First-principles data

formula; symmetry; method; result
RhAs2O6; C2/m; DFT (r2SCAN); mean atomic volume 10.3 Å³ per atom
BaNiAuP; P4/nmm, tetragonal; DFT (r2SCAN); "reflectance at 450 nm 40 %; reflectance at 550 nm 44 %; reflectance at 633 nm 46 %; reflectance at 650 nm 47 %"